First-principles data

With HSE06 hybrid DFT, we obtain for ordered HfGe₀.₅Si₀.₅O₄ [P1̄, no. 2] a calculated least direct gap of 6.48 eV and a calculated band gap with spin-orbit coupling of 6.32 eV.
With the study of a defect (r2SCAN+rVV10, against HSE06's band edges), we obtain for aluminum-site magnesium (Mg_Al) in Al₄Sb₂Te₂Se [Cmc2₁, no. 36] a defect's formation energy in mid-gap, under the growth that favours it of 0.73 eV.
With r2SCAN meta-GGA, we obtain for Rb₃MgRh₃Sn₃O₁₄ [P1, no. 1] a calculated band gap of 0.20 eV.
With r2SCAN meta-GGA, we obtain for La6Ti4TcSb6SiO36 [P3] a shear modulus of 57 GPa and a Young's modulus of 152 GPa.
Calculations on LiCu₆O₈ [Pc, no. 7] with r2SCAN meta-GGA yield a largest atomic moment of 0.50 μB, a magnetisation of 0.00 T and a lead of parallel spins over the best other order of -14 meV per magnetic atom.
Calculations on an Y₄Hf₅N₁₀(101̄) slab [P2/m, no. 10] with r2SCAN meta-GGA yield a surface energy of 1.72 J/m2.
With r2SCAN meta-GGA, we obtain for CsSc6Te8 [P2/m] (remark: the magnetic order is undecided) a net moment of 0.00 μB/atom.
With r2SCAN meta-GGA, we obtain for LaMnTi₂O₆ [P4₂/nmc, no. 137] (remark: the magnetic order is undecided) a largest atomic moment of 4.15 μB, a magnetisation of 0.10 T, a size of the spin polarisation at Fermi level of 88 % and a lead of parallel spins over the best other order of -4 meV per magnetic atom.
Calculations on a TbMgPd(202̄1) slab [P6̄2m, no. 189] with r2SCAN meta-GGA yield a surface energy of 1.12 J/m2.
With r2SCAN meta-GGA, we obtain for NaHf2NS2 [P-3m1] an energy of formation of -1.73 eV/atom.
With r2SCAN meta-GGA, we obtain for RuW5N6 [I4/mmm] a shear modulus of 214 GPa and a Young's modulus of 536 GPa.
Calculations on YAl₂BO₆ [P2₁/c, no. 14] with r2SCAN meta-GGA yield an energy of formation of -3.27 eV/atom.
With r2SCAN meta-GGA, we obtain for Ni₃GaTe₂ [P6₃/mmc, no. 194] a shear modulus of 22 GPa and a Young's modulus of 58 GPa.
Calculations on the (210) surface of Ti2RuOs [Fm-3m] with r2SCAN meta-GGA yield a surface energy of 3.24 J/m2.
With r2SCAN meta-GGA, we obtain for Ti₂V₄O₁₃ [C2/m, no. 12] (remark: the magnetic order is undecided) a largest atomic moment of 0.57 μB, a magnetisation of 0.10 T and a lead of parallel spins over the best other order of 0.0 meV per magnetic atom.
Calculations on Zr₄BN [P4₁22, no. 91] with r2SCAN meta-GGA yield a net moment of 0.00 μB/atom.